DFT results

reaction 3/4 [AlH(CH3)2]2(g) + 1/2 [RhCl3]2(g) → Rh(s) + 3/2 Al(CH3)Cl2(g) + 3/2 CH4(g)
functional: r2SCAN+rVV10//rev-vdW-DF2
remark: this method missed its lab check, putting depositions too far uphill
electronic energy change of the reaction, ΔE: -5.58 eV
Gibbs free energy of reaction at 200 °C and 1 bar partial pressure of each gas: -6.52 eV
Gibbs free energy of reaction at 300 °C and 1 bar partial pressure of each gas: -6.73 eV
Gibbs free energy of reaction at 400 °C and 1 bar partial pressure of each gas: -6.93 eV

oxygen vacancy in low-density amorphous InGaZnO4 (5.24 g/cm³), 168-atom sample no. 4, Fermi level at the conduction band minimum, against ½O2
functional: r²SCAN
remark: a learned potential made the glass; not checked against measurements
combined formation (lowest) and long-range migration energy, E_f + E_b, in the +2 charge state: 3.65 eV

an O vacancy near the interface of amorphous HfO2 on amorphous InGaZn4O7, 6.7 Å into the amorphous InGaZn4O7 from interface 1, at a site bonded to 2 Ga + 1 Zn
functional: HISS
remark: one site in one model; shallow levels aren't counted; a lower structure may be missing
thermodynamically stable charge state for all Fermi levels in the gap of amorphous InGaZn4O7: 2 e

CH2C adsorbed on Ni/Si-terminated NiSi(010) (axes b < a < c)
functional: rev-vdW-DF2
remark: this method missed its lab check
formation energy w.r.t. CH4(g) + H2(g): 1.72 eV

amorphous In-Zn oxide (In:Zn = 5:1), O atom (bonded to 4 In and 1 Zn; 3.47 Å from the defect) at an O vacancy holding one H (charge -1; as H on metal; the missing O was bonded to 3 In; nearest metals In at 1.9 Å, In at 2.0 Å, In at 2.4 Å, In at 2.7 Å and Zn at 4.0 Å)
functional: HSE06 on r2SCAN geometries
remark: such values missed their lab check; a learned potential made the glass; the structure isn't a minimum in HSE06; it may ionize in a larger cell; metals trap two of the electrons, and in HSE06 such forms are almost never as stable as charge +1; the sign means little, as η is near 1
C_Q(¹⁷O): 1.55 MHz

the reaction CH3CNCH3* → CH3NCCH2* + H* on Sc/Si-terminated ScSi(010) (axes c < a < b)
functional: harmonic transition-state theory on r2SCAN+rVV10//rev-vdW-DF2
remark: the same calculation in rev-vdW-DF2 missed its lab check on barriers; the program warned about an electronic state
log10(k_1/s⁻¹), forward step, T = 200 °C: 5.0
log10(k_1/s⁻¹), forward step, T = 300 °C: 6.1
log10(k_1/s⁻¹), forward step, T = 400 °C: 7.0

H-covered 4H-SiC(000-1), reaction H(g) + H* → H2(g) (abstraction by a radical) at a surface C atom, 0.98 nm² cell
functional: r2SCAN+rVV10
transition-state Bader charge of the reacting C atom: -2.26 e

a (110) superlattice of rutile TiO2 and ZrO2, 1 and 1 cation planes in turn, stress-free, space group Pc
functional: r2SCAN+rVV10
remark: not checked against measurements
CN_eff(Zr): 6
max. Zr displacement from ideal site: 0.03 angstrom
max. O displacement from ideal site: 0.09 angstrom

pristine Pt(111), one impact of a neutral 6.8 eV Xe atom, incident at 45° from the normal, on a line that passes 1.17 Å from Pt at the top and 1.94 Å from Pt at the top, slab at 0 K
functional: r2SCAN molecular dynamics
remark: one trajectory, not a mean
d_max(Xe) below the top atom of the target (negative above it): -1.86 angstrom
projectile–Pt distance of closest approach: 2.17 angstrom
largest kinetic energy acquired by a recoiling Pt atom of the target: 1.66 eV

wurtzite GaN with 16.7% Mg and 8.33% Ta on the cation sublattice, stress-free, one quasi-random Ga36Mg8Ta4N48 cell
functional: r2SCAN+rVV10
cell volume normalised by the number of cation sites: 23.53 Å^3
axial ratio: 1.610
mean internal coordinate u: 0.3790

gas-phase dissociation BH2(NHMe) → BH(NHMe) + H
functional: ωB97M-V//ωB97X-D3(BJ)
remark: not checked against measurements
bond dissociation energy (BDE) at 0 K: 4.57 eV

N substituting for O, with extra H, close to the interface of amorphous Al2O3 with bixbyite-type In2O3(001), 7.2 Å into the bixbyite In2O3 from interface 1
functional: HISS
remark: one site in one model; includes a wider rearrangement of the stack; the passivant doesn't stay bonded at the defect; an unsure charge correction; not checked against measurements
energy gained by binding a free H atom with the Fermi level at the top of the valence band of bixbyite In2O3: 5.56 eV

amorphous SiO2 with 4.1 OH per nm², etch step (*O)SiF3 + PF5(g) → *OPF4 + SiF4(g) (PF5 breaking the last Si-O back bond; once the site has reacted with 2 HF), at the Si that starts bonded to F at 1.56, F at 1.57, F at 1.57 and O at 1.60 Å, whose 1.60 Å bond breaks, 1.45 nm² cell
functional: r2SCAN+rVV10
remark: one patch of a glass that a learned potential made; one site of one small amorphous model; the surface is metastable, as it has a lower form
Si-F distance at the transition state (a bond that the reaction forms): 1.69 Å
O-P distance at the transition state (a bond that the reaction forms): 1.72 Å
scissile F–P bond length in the transition structure: 2.00 angstrom
scissile Si–O bond length in the transition structure: 1.97 angstrom

isolated neutral Sb–Ir diatomic system, lowest electronic state found, classical scattering by the repulsive part of the potential, Ir striking Sb at rest, by laboratory energy
functional: scalar-relativistic r2SCAN
remark: not checked against measurements
stopping cross section due to elastic nuclear collisions at 258 eV: 692 eV Å²
stopping cross section due to elastic nuclear collisions at 774 eV: 1380 eV Å²
stopping cross section due to elastic nuclear collisions at 2579 eV: 2650 eV Å²
stopping cross section due to elastic nuclear collisions at 7736 eV: 4480 eV Å²

free-standing (001) slab of monoclinic (P21/c) ZrO2 with 6 cation layers, with 1 HF taken up on each face per 27 Å² cell
functional: LDA on r2SCAN+rVV10 geometries
remark: not checked against measurements; sensitive to the arrangement of H
absolute value of the vacuum-level discontinuity across the film: 0.00 eV

tin-doped HfO2 in the polar Pca2_1 phase, Sn on 3.12% of cation sites, stress-free, one quasi-random Hf31SnO64 cell
functional: HSE
average clamped static dielectric constant: 20.9
κ along the long axis a (static, fixed strain): 18.3
constant-strain static dielectric constant, b-axis component: 22.6
κ along the polar axis c (static, fixed strain): 21.9